Simulation summary

O on N's site with added H near the interface of Si3N4 on the polar faces of GaN, 3.9 Å from the Si₃N₄/Ga-face GaN(0001) interface (interface 1), on the GaN side | HISS (remark: one site in one model; not checked against measurements) | binding energy relative to an isolated H atom (positive if bound) with the Fermi level at the valence band maximum of GaN 3.26 eV | energy released on binding a free H atom with the Fermi level in the middle of the GaN band gap 1.23 eV | binding energy with respect to free atomic hydrogen for a Fermi level at the GaN conduction-band edge (positive means favourable) 2.29 eV